According to DFT-PBEsol, monoclinic ordered Mg0.5Cd0.25Zn0.25Se [C2/m, no. 12] has an average Se-site bond length (6 nearest neighbors) of 2.733 Å.
At the DFT-PBE level, monoclinic cadmium manganese selenide CdMn5Se6 [C2/m, no. 12] (remark: not the ground state) shows an average Se-site bond length (6 nearest neighbors) of 2.731 Å.
According to DFT-PBEsol, monoclinic WSeO6 [P2_1, no. 4] has an average Se-site bond length (6 nearest neighbors) of 1.949 Å.
According to DFT-PBE, monoclinic SnGe2Se3 [C2/m, no. 12] has an average Se-site bond length (6 nearest neighbors) of 2.902 Å.
At the DFT-r2SCAN level, monoclinic lead tin selenide Pb3Sn2Se5 [C2/m, no. 12] shows an average Se-site bond length (6 nearest neighbors) of 3.060 Å.